Simulation summary

- Cd2SSe(11-20) slab in P3m1, 6.4 Å thin film: GGA-PBE CBM depth below vacuum 4.1 eV